Simulation summary

platinum ditelluride (0001) (P-3m1)/niobium-germanium (111) (Pm-3n) interface / r2SCAN+rVV10 / work per unit area to separate the interface into two free surfaces: 2.47 J m⁻² / shortest interatomic distance across the interface: 2.74 Å / interfacial contact potential: 0.895 eV
red lead (110) (Pbam)/scandium oxysulfide (0001) (P63/mmc) interface / r2SCAN+rVV10 with HSE06 band edges / valence band offset of the film with respect to the substrate: -0.191 eV / conduction band offset of the film with respect to the substrate: -1.69 eV
Im-3m V(110) on Fm-3m Cu(111), fit 2 / r2SCAN+rVV10 / work per unit area to separate the interface into two free surfaces: 4.08 J m⁻² / shortest interatomic distance across the interface: 2.41 Å / interfacial contact potential: -0.109 eV
Bi impurity in Ag at T = 550 K / r²SCAN / ΔG_seg at grain boundaries: -0.357 eV / lowest site segregation energy ΔE_seg: -0.623 eV / volume change per solute atom: 12.8 Å³
dimolybdenum carbide (101) (Pbcn)/zirconia (101) (P42/nmc) interface / r2SCAN+rVV10 / shortest interatomic distance across the interface: 2.09 Å / interface dipole Δ: -0.237 eV
amorphous SiO2/HfO2 stack with an oxide layer whose cations are 75% holmium and 25% scandium / r²SCAN (remark: a learned potential made the glass) / thickness increase: 2.36 Å / energy per cation relative to the crystalline oxide: 0.040 eV
Zr3Al3C5 (0001) (P63/mmc)/scandium fluoride (100) (Pm-3m) interface / r2SCAN+rVV10 / shortest interatomic distance across the interface: 1.73 Å / interface dipole Δ: -2.13 eV
ditungsten carbide (010) (Pbcn)/MgAg (111) (Pm-3m) interface / r2SCAN+rVV10 / work per unit area to separate the interface into two free surfaces: 3.10 J m⁻² / shortest interatomic distance across the interface: 2.19 Å
CaNb2O4 (100) (Pbcm)/beryllium telluride (110) (F-43m) interface / r2SCAN+rVV10 with HSE06 band edges / valence band offset of the film with respect to the substrate: 1.15 eV / conduction band offset of the film with respect to the substrate: 0.859 eV
Pmc21 ScAlN2(110) [wurtzite (10-10)] on Pm-3m SrTiO3(110) / r2SCAN+rVV10 / work per unit area to separate the interface into two free surfaces: 1.46 J m⁻² / shortest interatomic distance across the interface: 1.78 Å / interface dipole Δ: -0.262 eV
PbFI on GaSe / r2SCAN+rVV10 with HSE06 band edges (remark: this method failed a lab check: barrier for holes) / valence band offset of the bottom layer with respect to the top layer: 0.664 eV
AlInP2 (001) (P-4m2) [zincblende (100)]/barium stannate (100) (Pm-3m) interface, coincidence cell 2 / r2SCAN+rVV10 / work per unit area to separate the interface into two free surfaces: 1.51 J m⁻² / shortest interatomic distance across the interface: 2.18 Å / interface dipole Δ: 0.530 eV
Ru2Si/cadmium sulfide (000-1) Schottky junction / r2SCAN with HSE06 band edges (remark: this method failed a lab check: a barrier's change between two contacts on one III–V crystal; this method failed a lab check: a barrier's change between two nitrides or other such compounds on Si or Ge) / electron injection barrier: 1.04 eV / hole injection barrier: 1.13 eV
ytterbium (111) (Fm-3m)/yttrium oxyfluoride (0001) (R-3m) stack / r2SCAN+rVV10 with HSE06 band edges (remark: this method failed a lab check: a barrier's change between two metals on one substrate) / electron injection barrier: 1.13 eV / hole injection barrier: 5.53 eV
monolayer GaTe on Mg(0001) / r2SCAN+rVV10 with HSE06 band edges (remark: this method failed a lab check: a barrier's change between two contacts, against spectra) / electron injection barrier: 0.435 eV / hole injection barrier: 1.69 eV
rhodium (001) coating on tantalum pentoxide (100) (B-type pentoxide type) / r2SCAN+rVV10 (remark: this method failed a lab check: a work of adhesion's change between two substrates) / reversible work per unit area to separate the interface into two free surfaces: 1.67 J m⁻² / metal–substrate work of adhesion Wa (not exceeding 2σ_metal): 1.67 J m⁻² / equilibrium wetting angle θeq: 117 degrees
niobium gallium carbide (0001) (P63/mmc)/LuIr2 (111) (Fd-3m) interface / r2SCAN+rVV10 / work per unit area to separate the interface into two free surfaces: 5.62 J m⁻² / shortest interatomic distance across the interface: 2.69 Å / interfacial contact potential: -0.626 eV
gallium antimonide/In0.625Ga0.375As0.6875Sb0.3125 interface on a (001) GaSb substrate / HSE06+SOC / conduction band offset of the second layer with respect to the first layer: -0.721 eV / valence band offset of the first layer with respect to the second layer: 0.264 eV / calculated energy gap of the first layer: 0.589 eV / calculated energy gap of the second layer: 0.132 eV
P63/mmc Ru(10-11) on P4/nmm Ba2OTe(001) / r2SCAN+rVV10 / shortest interatomic distance across the interface: 2.70 Å / interface dipole Δ: 2.93 eV
magnesium fluoride (100) (P42/mnm)/calcium oxide (100) (Fm-3m) interface / r2SCAN+rVV10 / work per unit area to separate the interface into two free surfaces: 0.309 J m⁻² / shortest interatomic distance across the interface: 2.50 Å / interface dipole Δ: 0.558 eV
AuSn (10-10) (P63/mmc)/calcium hydride iodide (001) (P4/nmm) interface / r2SCAN+rVV10 (remark: this method failed a lab check: work of separation) / work per unit area to separate the interface into two free surfaces: 0.222 J m⁻²
strontium orthovanadate (0001) (R-3m)/alumina (0001) (R-3c) interface / r2SCAN+rVV10 with HSE06 band edges / valence band offset of the film with respect to the substrate: 0.503 eV / conduction band offset of the film with respect to the substrate: -2.46 eV
copper (001) coating on Sr-terminated strontium stannate (010) (orthorhombic perovskite type) / r2SCAN+rVV10 / interface distance d_int: 2.33 Å
Pm-3m RbGeI3(110) on C2/c ZnSiO3(010) / r2SCAN+rVV10 with HSE06 band edges / valence band offset of the film with respect to the substrate: 4.03 eV / conduction band offset of the film with respect to the substrate: -1.17 eV
amorphous zirconia/CaGa interface / r2SCAN with HSE06 band edges (remark: a learned potential made the glass; doubtful) / hole injection barrier: 4.42 eV
cobalt disilicide/gallium antimonide (100) Schottky junction / r²SCAN / interfacial energy: 1.53 J m⁻²
NaCa4B3N6 (Im-3m) / G0W0 from r2SCAN / smallest direct bandgap in single-shot GW (G₀W₀) with spin–orbit effects: 4.65 eV / smallest vertical gap minus band gap by single-shot GW including spin-orbit effects: 0.68 eV
germanium dioxide (110) (P42/mnm)/silicon diselenide (010) (Ibam) interface / r2SCAN+rVV10 with HSE06 band edges / valence band offset of the film with respect to the substrate: -2.87 eV / conduction band offset of the film with respect to the substrate: -1.77 eV
scandium tantalate (010) (P2/c)/barium tungstate (101) (I41/a) interface / r2SCAN+rVV10 with HSE06 band edges / valence band offset of the film with respect to the substrate: 0.00474 eV / conduction band offset of the film with respect to the substrate: -0.419 eV
BaB2Se6 (001) (Cmce)/silicon (100) (Fd-3m) interface / r2SCAN+rVV10 with HSE06 band edges / valence band offset of the film with respect to the substrate: -0.439 eV / conduction band offset of the film with respect to the substrate: 1.04 eV
Mg3MoO6 (R-3), (21-34) surface / r²SCAN / surface energy per unit area: 1.2 J m⁻²
rhodium (111) (Fm-3m)/sodium yttrium sulfide (0001) (R-3m) interface / r2SCAN+rVV10 / shortest interatomic distance across the interface: 2.80 Å / interface dipole Δ: 1.93 eV